First-principles data

## cubic Ag3Mg4PtSb4 [P-43m, No. 215]
r2SCAN results
remark: doubtful
energy relative to the composition-weighted average of MgPtSb and MgAgSb in their F-43m forms: -6.141 meV/atom